First-principles data

adsorbed Ti monomer at a type-B step (triangular microfacet) on Pt(111) by RPBE (remark: the same calculation in r2SCAN+rVV10 missed its lab check on barriers; the adatom is metastable, as it's lower once it enters or rearranges the surface) => energy barrier for adatom hops across the upper terrace 0.211 eV, additional step-edge barrier for hopping down, taken as descent saddle energy minus terrace saddle energy 0.658 eV